Simulation summary

## cubic VN
optPBE-vdW results
bulk modulus K: 310 GPa
experiment: VN (B1, Fm-3m): bulk modulus 268 GPa (film on MgO substrate, may not reflect bulk value)

## Ca₃Ba₃As₄P₂ [R32, No. 155]
PBEsol results
bulk modulus K: 44 GPa

## Cu₅Pd₆Ta [Cmmm, No. 65]
PET-OMAD-S (machine-learned potential) results
bulk modulus K: 177 GPa

## RhPoAt [C2/m, No. 12]
rVV10 results
bulk modulus K: 37 GPa